With r2SCAN+rVV10, we obtain for Sn substituting for Ga in GaAl2B2As5 in R3m (1 in 4) a theoretical largest eigenvalue gap in the neighborhood of the Fermi level of 0.648 eV and a theoretical energy gap between occupied and unoccupied states of 0.000 eV. With BEEF-vdW, we obtain for the (110) face of In3PtSc4 in P4/mmm, No. 123 (thickness t = 9.1 Å) a work function φ of 3.9 eV. With r2SCAN, we obtain for the (10-10) face of HgCd2O3 in R-3m, No. 166 (thickness t = 3.9 Å) a theoretical energy band gap of 0.0 eV. With PBEsol, we obtain for a neutral O vacancy defect in Fe3H4O2F8 in C2/m, No. 12 (34-atom supercell, referenced to the pure elements) (remark: not the ground state) a formation enthalpy of 3.7 eV.